DFT results

formula, symmetry, case, theory, remark, result
Si-I, -, "substitutional Fe, charge +1, spin 3/2, about Cs symmetry, nucleus: Si with 4 Si at 2.32 to 2.36 Å, 3.95 Å from the atom with the most spin, mean of 2 alike", DD-PBE0 on HSE06 geometries, not fully relaxed; may be spin-contaminated; not a gapped ground state in this method; sensitive to the k-mesh, spin-up minus spin-down electron count in the atom's Voronoi cell 0.018 electrons
β-Si3N4, "P63/m, hexagonal", "interstitial C, charge 0, spin 1, about Cs symmetry, nucleus: Si with 3 N at 1.72 to 1.73 Å and 1 C at 1.86 Å, 2.55 Å from the atom with the most spin, mean of 2 alike", HSE06 hybrid DFT, -, spin-up minus spin-down electron count in the atom's Voronoi cell 0.058 electrons; s contribution to the site's PAW-sphere spin magnetisation 0.017 electrons; spin-up minus spin-down p occupation in the atom's PAW sphere 0.026 electrons; d-orbital spin population in the atom's PAW sphere 0.004 electrons